Simulation summary

Crystal, Symmetry, Functional, Remark, C13 [GPa], C33 [GPa], C44 [GPa], Poisson's ratio (Voigt–Reuss–Hill average)
hexagonal ordered W0.5Mo0.5SSe, "P-6m2, #187", GFN1-xTB (tight binding), doubtful: it relaxed to a cell whose proportions differ from the given one's by over 8%, 11.80, 77.85, 9.32, 0.266